Calculated properties

Compound  Space group  System  Functional  Result
YbCo2  Fd-3m  +3% biaxial strain in the (001) plane  HSE  density of states N(E) averaged over approximately E_F ± 0.2 eV 0.385 states/eV per atom; spin polarisation near the Fermi level -17.78 %; largest atomic spin magnetic moment 1.976 Bohr magnetons
Ti3TaIn2  P4/mmm  at 10 GPa  DFT-LDA  density of states N(E) averaged over approximately E_F ± 0.2 eV 0.675 states/eV per atom
tetragonal Al4AuGaSc  P4/mmm  -  HSEsol+SOC  density of states N(E) averaged over approximately E_F ± 0.2 eV 0.249 states/eV per atom
orthorhombic InNb3  Cmcm  -  LAK  density of states N(E) averaged over approximately E_F ± 0.2 eV 0.615 states/eV per atom
Li2AuCu3  P4/mmm  -  optPBE-vdW  density of states N(E) averaged over approximately E_F ± 0.2 eV 0.295 states/eV per atom
tetragonal MoNNb  P4/nmm  -  HSE  density of states N(E) averaged over approximately E_F ± 0.2 eV 0.234 states/eV per atom; shear modulus (VRH average) 188.2 GPa; VRH-averaged elastic modulus E 472.8 GPa; single-crystal elastic constant C11 609.5 GPa; single-crystal elastic constant C12 215.0 GPa; single-crystal elastic constant C13 171.4 GPa
orthorhombic As4PdSr3  Immm  (001) in-plane biaxial strain of -1.2%  r²SCAN  density of states N(E) averaged over approximately E_F ± 0.2 eV 0.246 states/eV per atom; total energy per atom referenced to zero strain 2.397 meV per atom; mean in-plane stress (negative in compression) -1.174 GPa
tetragonal Ru3Sc2Ta  P4/mmm  using the TaTi2Ru3 cell parameters  DFT-LDA  density of states N(E) averaged over approximately E_F ± 0.2 eV 0.293 states/eV per atom